Compound; Symmetry; Case; Functional; Remark; Result
Hf2SnSiO8; Cmm2; (010)-plane biaxial strain: -0.75%; MACE-MPA-0 (machine-learned potential); -; "total energy per atom referenced to zero strain 2.095 meV atom⁻¹; mean biaxial stress (tension positive) -3.961 GPa"
GeSiN2O; Cm; uniaxial strain ∥ [100]: -1.5%; PET-MAD-S 1.6 (machine-learned potential); -; "total energy per atom referenced to zero strain 1.636 meV atom⁻¹; uniaxial stress (tension positive) -2.674 GPa"
w-boron nitride; -; (0001)-plane biaxial strain: +1.5%; PET-OMAD-S (machine-learned potential); -; "total energy per atom referenced to zero strain 8.245 meV atom⁻¹; mean biaxial stress (tension positive) 14.46 GPa"
Na4CdTl3; P-4m2; -2% biaxial strain in the (100) plane; PET-OMAD-S (machine-learned potential); -; "total energy per atom referenced to zero strain 3.320 meV atom⁻¹; mean biaxial stress (tension positive) -1.121 GPa"
SnSiO4; P21; +1% biaxial strain in the (001) plane; MACE-MPA-0+D3(BJ) (machine-learned potential); -; "total energy per atom referenced to zero strain 0.402 meV atom⁻¹; mean biaxial stress (tension positive) 0.360 GPa"
barium hafnium niobium oxide Ba2HfNbO6; P4/mmm; +4.5% shear, axes [001] and [110]; MACE-MPA-0 (machine-learned potential); -; "total energy per atom referenced to zero strain 6.338 meV atom⁻¹; shear stress τ 3.132 GPa"
Ag2PbAsI; P3m1; +1.5% biaxial strain parallel to (0001), zero out-of-plane strain; PBE+D3; -; "total energy per atom referenced to zero strain 2.989 meV atom⁻¹; mean biaxial stress (tension positive) 1.108 GPa"
scandium silver bromide ScAgBr4; P2/m; uniaxial strain ∥ [001]: -2.4%; PET-MAD-S 1.6+D3(BJ) (machine-learned potential); -; "total energy per atom referenced to zero strain 1.861 meV atom⁻¹; uniaxial stress (tension positive) -0.841 GPa"
orthorhombic lithium thioindate; -; +0.75% shear, axes [100] and [010]; PBE; -; "total energy per atom referenced to zero strain 0.070 meV atom⁻¹; shear stress τ 0.129 GPa"
2H-zinc sulfide; -; uniaxial strain ∥ [11-20]: -1%; PBEsol; -; "total energy per atom referenced to zero strain 0.630 meV atom⁻¹; uniaxial stress (tension positive) -0.949 GPa"
α-diniobium carbide; Pnma; (001)-plane biaxial strain: +1.5%; PET-OMAD-S (machine-learned potential); -; "total energy per atom referenced to zero strain 7.067 meV atom⁻¹; mean biaxial stress (tension positive) 5.430 GPa"
Ga2AlNSb2; I-4m2; (110)-plane biaxial strain: -2%; PET-MAD-S 1.6 (machine-learned potential); -; "total energy per atom referenced to zero strain 5.715 meV atom⁻¹; mean biaxial stress (tension positive) -2.089 GPa"
Cu2ZnSnS4; I-42m; +0.8% biaxial strain in the (001) plane; PBE; -; "total energy per atom referenced to zero strain 0.567 meV atom⁻¹; mean biaxial stress (tension positive) 0.634 GPa"
rubidium mercury fluoride RbHgF3; Pm-3m; +3% biaxial strain parallel to (001), zero out-of-plane strain; PBE; doubtful; total energy per atom referenced to zero strain 9.910 meV atom⁻¹
zinc selenide; -; (110)-plane biaxial strain: -2.25%; PBEsol; -; "total energy per atom referenced to zero strain 9.081 meV atom⁻¹; mean biaxial stress (tension positive) -2.762 GPa"
iron cobalt boride FeCoB; Ima2; (001)-plane biaxial strain: +0.75%; MACE-MPA-0 (machine-learned potential); -; "total energy per atom referenced to zero strain 1.470 meV atom⁻¹; mean biaxial stress (tension positive) 3.531 GPa"